First-principles data

r2SCAN+rVV10 predicts that AgCO5Rb5 [No. 25] has a conduction-band effective mass of 1.20 mₑ.
r2SCAN+U predicts that Ba4Mn3ThO12 [R-3m] has a conduction-band effective mass of 27.00 mₑ.
r2SCAN predicts that Cd2Pd3O8 [R-3m] has a conduction-band effective mass of 1.30 mₑ.
r2SCAN gives Ba2ScO3F [I4mm] a conduction-band effective mass of 0.57 mₑ.